Crystal & Case & Functional & Remark & Result \\
\hline
a-InGaZnO (In:Ga:Zn = 1:3:6) & O atom (neighbours Ga at 1.81 Å (which has 4 O), Zn at 1.90 Å (4 O), Zn at 1.97 Å (4 O); 2.46 Å from the defect) at an O vacancy (charge 0; the missing O was bonded to 2 Ga and 2 Zn; nearest metals Ga at 1.5 Å, Zn at 1.6 Å, Zn at 2.3 Å, Ga at 2.7 Å and Ga at 3.5 Å) & r2SCAN with a full core hole & such values missed their lab check; a learned potential made the glass & shift of the onset of the O K-edge absorption (relative to the same atom without the defect) -0.32 eV; shift of the centroid of the O K-edge absorption (relative to the same atom without the defect) -0.13 eV \\
amorphous indium-gallium oxide (1:2 In:Ga) & O atom (neighbours Ga at 1.82 Å (which has 4 O), In at 2.21 Å (7 O), In at 2.22 Å (5 O); 2.97 Å from the defect) at an O vacancy (charge 0; the missing O was bonded to 1 In and 2 Ga; nearest metals In at 1.7 Å, Ga at 1.8 Å, Ga at 2.8 Å, Ga at 3.1 Å and In at 3.3 Å) & r2SCAN with a full core hole & such values missed their lab check; a learned potential made the glass; includes a lasting rearrangement of the glass & shift of the onset of the O K-edge absorption (relative to the same atom without the defect) -0.54 eV; shift of the centroid of the O K-edge absorption (relative to the same atom without the defect) 0.00 eV \\
amorphous indium-gallium oxide (2:1 In:Ga) & O atom (neighbours Ga at 1.89 Å (which has 6 O), In at 2.23 Å (6 O), In at 2.26 Å (6 O), In at 2.28 Å (4 O); 3.51 Å from the defect) at an O vacancy (charge 0; the missing O was bonded to 2 In and 2 Ga; nearest metals In at 1.7 Å, Ga at 1.7 Å, In at 2.1 Å, Ga at 2.9 Å and Ga at 3.6 Å) & LAK with a full core hole on r2SCAN geometries & such values missed their lab check; a learned potential made the glass; includes a lasting rearrangement of the glass & shift of the onset of the O K-edge absorption (relative to the same atom without the defect) -0.50 eV; shift of the centroid of the O K-edge absorption (relative to the same atom without the defect) 0.14 eV \\
amorphous form of Ga$_{2}$O$_{3}$ & O atom (of a hydroxyl; neighbours Ga at 1.90 Å (which has 5 O), Ga at 2.10 Å (6 O); H at 0.973 Å; 0.97 Å from the defect) at interstitial H (charge +1; as a hydroxyl; nearest metals Ga at 2.3 Å, Ga at 2.6 Å, Ga at 2.7 Å, Ga at 2.7 Å and Ga at 2.9 Å) & LAK with a full core hole on r2SCAN geometries & such values missed their lab check; a learned potential made the glass & shift of the onset of the O K-edge absorption (relative to the same atom without the defect) 1.98 eV; shift of the centroid of the O K-edge absorption (relative to the same atom without the defect) 0.54 eV \\
amorphous InGaZnO$_{4}$ generated with a cooling rate of 3 K/ps & O atom (neighbours Zn at 2.13 Å (which has 4 O), In at 2.16 Å (5 O), In at 2.16 Å (4 O), In at 2.28 Å (5 O); 2.83 Å from the defect) at an O vacancy (charge +2; the missing O was bonded to 3 In; nearest metals In at 2.2 Å, In at 2.3 Å, In at 2.4 Å, Zn at 2.8 Å and Ga at 3.4 Å) & LAK with a full core hole on r2SCAN geometries & such values missed their lab check; a learned potential made the glass; includes a lasting rearrangement of the glass & shift of the onset of the O K-edge absorption (relative to the same atom without the defect) -0.16 eV; shift of the centroid of the O K-edge absorption (relative to the same atom without the defect) -0.17 eV \\
a-InGaZnO (In:Ga:Zn = 2:3:1) & O atom (neighbours Ga at 1.91 Å (which has 4 O), Zn at 2.08 Å (4 O), In at 2.25 Å (5 O), In at 2.31 Å (5 O); 2.26 Å from the defect) at an O vacancy (charge +2; the missing O was bonded to 1 In and 2 Ga; nearest metals In at 2.2 Å, Ga at 2.2 Å, Ga at 2.3 Å, In at 3.4 Å and Zn at 3.4 Å) & LAK with a full core hole on r2SCAN geometries & such values missed their lab check; a learned potential made the glass & shift of the onset of the O K-edge absorption (relative to the same atom without the defect) 0.20 eV; shift of the centroid of the O K-edge absorption (relative to the same atom without the defect) -0.57 eV \\
a-InGaZnO (In:Ga:Zn = 3:1:1) & O atom (neighbours Ga at 1.84 Å (which has 4 O), Zn at 2.04 Å (5 O), Zn at 2.17 Å (4 O), In at 2.22 Å (4 O); 2.71 Å from the defect) at an O vacancy (charge 0; the missing O was bonded to 2 In and 2 Zn; nearest metals In at 1.6 Å, In at 1.8 Å, Zn at 2.3 Å, Zn at 2.5 Å and Zn at 3.2 Å) & r2SCAN with a full core hole & such values missed their lab check; a learned potential made the glass; includes a lasting rearrangement of the glass & shift of the onset of the O K-edge absorption (relative to the same atom without the defect) -0.29 eV; shift of the centroid of the O K-edge absorption (relative to the same atom without the defect) -0.19 eV \\
a-InGaZnO (In:Ga:Zn = 2:1:3) & O atom (neighbours Zn at 1.94 Å (which has 4 O), Zn at 1.97 Å (4 O), In at 2.08 Å (5 O), Zn at 2.47 Å (5 O); 3.86 Å from the defect) at an O vacancy (charge +2; the missing O was bonded to 1 In and 3 Zn; nearest metals Zn at 1.9 Å, Zn at 2.1 Å, In at 2.5 Å, Zn at 2.6 Å and Zn at 3.1 Å) & LAK with a full core hole on r2SCAN geometries & such values missed their lab check; a learned potential made the glass & shift of the onset of the O K-edge absorption (relative to the same atom without the defect) -0.37 eV; shift of the centroid of the O K-edge absorption (relative to the same atom without the defect) -0.16 eV \\
a-InGaZnO (In:Ga:Zn = 3:2:1) & O atom (neighbours Ga at 1.88 Å (which has 4 O), Ga at 1.95 Å (3 O), Zn at 2.01 Å (5 O), In at 2.32 Å (5 O); 2.52 Å from the defect) at an O vacancy (charge 0; the missing O was bonded to 2 In, 1 Ga and 1 Zn; nearest metals Zn at 1.5 Å, Ga at 1.7 Å, In at 2.2 Å, In at 2.7 Å and In at 3.2 Å) & r2SCAN with a full core hole & such values missed their lab check; a learned potential made the glass & shift of the onset of the O K-edge absorption (relative to the same atom without the defect) -0.66 eV; shift of the centroid of the O K-edge absorption (relative to the same atom without the defect) -0.26 eV \\
amorphous gallium-zinc oxide (1:1 Ga:Zn) & O atom (of a hydroxyl; neighbours Ga at 1.88 Å (which has 4 O), Zn at 1.94 Å (4 O); H at 0.981 Å; 0.98 Å from the defect) at interstitial H (charge +1; as a hydroxyl; nearest metals Zn at 2.3 Å, Zn at 2.3 Å, Ga at 2.4 Å, Zn at 2.5 Å and Ga at 3.0 Å) & r2SCAN with half a core hole & such values missed their lab check; a learned potential made the glass & shift of the onset of the O K-edge absorption (relative to the same atom without the defect) 2.05 eV; shift of the centroid of the O K-edge absorption (relative to the same atom without the defect) 1.65 eV \\
a-InGaZnO (In:Ga:Zn = 1:2:1) & O atom (neighbours Ga at 1.82 Å (which has 4 O), Ga at 1.85 Å (4 O), In at 2.30 Å (4 O); 3.62 Å from the defect) at an O vacancy (charge 0; the missing O was bonded to 1 In and 3 Ga; nearest metals Ga at 1.4 Å, In at 2.0 Å, Ga at 2.3 Å, Ga at 2.6 Å and Ga at 3.5 Å) & r2SCAN with half a core hole & such values missed their lab check; a learned potential made the glass & shift of the onset of the O K-edge absorption (relative to the same atom without the defect) -0.55 eV; shift of the centroid of the O K-edge absorption (relative to the same atom without the defect) -0.18 eV \\
amorphous In-Zn oxide (In:Zn = 1:1) & O atom (of a hydroxyl; neighbours In at 2.19 Å (which has 5 O), In at 2.27 Å (6 O), In at 2.29 Å (6 O); H at 0.987 Å; 0.99 Å from the defect) at interstitial H (charge +1; as a hydroxyl; nearest metals In at 2.6 Å, In at 2.7 Å, In at 2.8 Å, Zn at 3.0 Å and In at 3.1 Å) & r2SCAN with half a core hole & such values missed their lab check; a learned potential made the glass & shift of the onset of the O K-edge absorption (relative to the same atom without the defect) 2.12 eV; shift of the centroid of the O K-edge absorption (relative to the same atom without the defect) 1.76 eV \\
amorphous In-Zn oxide (In:Zn = 1:2) & O atom (of a hydroxyl; neighbours In at 2.12 Å (which has 6 O), In at 2.14 Å (6 O); H at 0.978 Å; 0.98 Å from the defect) at interstitial H (charge +1; as a hydroxyl; nearest metals Zn at 2.3 Å, In at 2.5 Å, In at 2.6 Å, In at 2.8 Å and In at 2.9 Å) & r2SCAN with half a core hole & such values missed their lab check; a learned potential made the glass & shift of the onset of the O K-edge absorption (relative to the same atom without the defect) 2.00 eV; shift of the centroid of the O K-edge absorption (relative to the same atom without the defect) 1.48 eV \\
amorphous In-Zn oxide (In:Zn = 2:1) & O atom (neighbours In at 2.08 Å (which has 6 O), In at 2.10 Å (5 O), In at 2.14 Å (5 O); 2.88 Å from the defect) at an O vacancy (charge 0; the missing O was bonded to 3 In; nearest metals In at 1.6 Å, In at 2.0 Å, In at 2.3 Å, In at 3.6 Å and In at 3.6 Å) & LAK with a full core hole on r2SCAN geometries & such values missed their lab check; a learned potential made the glass; it may ionize in a larger cell & shift of the onset of the O K-edge absorption (relative to the same atom without the defect) -0.15 eV; shift of the centroid of the O K-edge absorption (relative to the same atom without the defect) -0.09 eV \\
amorphous gallium-zinc oxide (2:1 Ga:Zn) & O atom (of a hydroxyl; neighbours Ga at 1.93 Å (which has 5 O), Zn at 2.08 Å (5 O), Zn at 2.16 Å (5 O); H at 0.973 Å; 0.97 Å from the defect) at interstitial H (charge +1; as a hydroxyl; nearest metals Zn at 2.4 Å, Ga at 2.4 Å, Ga at 2.5 Å, Zn at 2.6 Å and Ga at 2.7 Å) & r2SCAN with a full core hole & such values missed their lab check; a learned potential made the glass & shift of the onset of the O K-edge absorption (relative to the same atom without the defect) 2.11 eV; shift of the centroid of the O K-edge absorption (relative to the same atom without the defect) 0.65 eV \\
a-InGaZnO (In:Ga:Zn = 1:1:2) & O atom (of a hydroxyl; neighbours Ga at 1.90 Å (which has 4 O), Zn at 2.07 Å (5 O); H at 0.978 Å; 0.98 Å from the defect) at interstitial H (charge +1; as a hydroxyl; nearest metals Ga at 2.4 Å, Zn at 2.6 Å, Zn at 2.8 Å, Ga at 2.8 Å and In at 3.0 Å) & r2SCAN with a full core hole & such values missed their lab check; a learned potential made the glass & shift of the onset of the O K-edge absorption (relative to the same atom without the defect) 2.23 eV; shift of the centroid of the O K-edge absorption (relative to the same atom without the defect) 0.82 eV \\
amorphous Ga-Zn oxide (Ga:Zn = 1:2) & hydroxyl's O at interstitial H (charge +1) & r2SCAN with half a core hole & such values missed their lab check; a learned potential made the glass; most sites include a lasting rearrangement of the glass & shift of the onset of the O K-edge absorption (relative to the same atom without the defect, highest of 27 sites) 2.78 eV; scatter (1σ) of the shift of the onset of the O K-edge absorption (over 27 sites) 0.40 eV; shift of the onset of the O K-edge absorption (relative to the same atom without the defect, mean over the 7 sites where it's bonded to 1 Ga and 1 Zn) 1.77 eV; shift of the onset of the O K-edge absorption (relative to the same atom without the defect, mean over the 6 sites where it's bonded to 1 Ga and 2 Zn) 1.92 eV; shift of the onset of the O K-edge absorption (relative to the same atom without the defect, mean over the 3 sites where it's bonded to 2 Zn) 2.02 eV; shift of the onset of the O K-edge absorption (relative to the same atom without the defect, mean over the 9 sites where it's bonded to 3 Zn) 2.15 eV \\
a-InGaZnO (In:Ga:Zn = 2:1:2) & O atom (neighbours Ga at 1.93 Å (which has 3 O), In at 2.06 Å (5 O), In at 2.08 Å (4 O); 2.99 Å from the defect) at an O vacancy (charge 0; the missing O was bonded to 1 In, 1 Ga and 1 Zn; nearest metals Ga at 1.7 Å, Zn at 1.8 Å, Zn at 2.6 Å, In at 2.9 Å and Ga at 3.7 Å) & r2SCAN with half a core hole & such values missed their lab check; a learned potential made the glass & shift of the onset of the O K-edge absorption (relative to the same atom without the defect) -0.82 eV; shift of the centroid of the O K-edge absorption (relative to the same atom without the defect) -0.12 eV \\
a-InGaZnO (In:Ga:Zn = 10:1:1) & O atom (neighbours In at 2.05 Å (which has 6 O), In at 2.10 Å (5 O), In at 2.10 Å (5 O); 2.07 Å from the defect) at an O vacancy (charge +2; the missing O was bonded to 3 In; nearest metals In at 1.8 Å, In at 2.4 Å, In at 2.5 Å, In at 3.2 Å and In at 3.3 Å) & r2SCAN with half a core hole & such values missed their lab check; a learned potential made the glass & shift of the onset of the O K-edge absorption (relative to the same atom without the defect) -0.23 eV; shift of the centroid of the O K-edge absorption (relative to the same atom without the defect) 0.54 eV \\
amorphous indium-gallium oxide (3:1 In:Ga) & O atom (of a hydroxyl; neighbours Ga at 2.11 Å (which has 6 O), In at 2.27 Å (6 O), In at 2.57 Å (6 O); H at 0.974 Å; 0.97 Å from the defect) at interstitial H (charge +1; as a hydroxyl; nearest metals Ga at 2.4 Å, In at 2.6 Å, In at 2.7 Å, In at 2.8 Å and In at 3.1 Å) & r2SCAN with a full core hole & such values missed their lab check; a learned potential made the glass & shift of the onset of the O K-edge absorption (relative to the same atom without the defect) 1.75 eV; shift of the centroid of the O K-edge absorption (relative to the same atom without the defect) 0.79 eV \\
amorphous In-Ga oxide (In:Ga = 1:5) & O atom (of a hydroxyl; neighbours Ga at 1.95 Å (which has 4 O), Ga at 2.24 Å (5 O), In at 2.24 Å (6 O); H at 0.995 Å; 0.99 Å from the defect) at interstitial H (charge +1; as a hydroxyl; nearest metals Ga at 2.4 Å, Ga at 2.5 Å, Ga at 2.6 Å, In at 2.8 Å and Ga at 2.8 Å) & r2SCAN with half a core hole & such values missed their lab check; a learned potential made the glass & shift of the onset of the O K-edge absorption (relative to the same atom without the defect) 2.04 eV; shift of the centroid of the O K-edge absorption (relative to the same atom without the defect) 1.59 eV \\
a-InGaZnO (In:Ga:Zn = 3:1:2) & O atom (of a hydroxyl; neighbours Zn at 2.00 Å (which has 4 O), In at 2.21 Å (5 O), In at 2.27 Å (6 O); H at 0.971 Å; 0.97 Å from the defect) at interstitial H (charge +1; as a hydroxyl; nearest metals Zn at 2.2 Å, Ga at 2.5 Å, In at 2.6 Å, In at 2.9 Å and In at 2.9 Å) & r2SCAN with a full core hole & such values missed their lab check; a learned potential made the glass & shift of the onset of the O K-edge absorption (relative to the same atom without the defect) 2.04 eV; shift of the centroid of the O K-edge absorption (relative to the same atom without the defect) 1.33 eV \\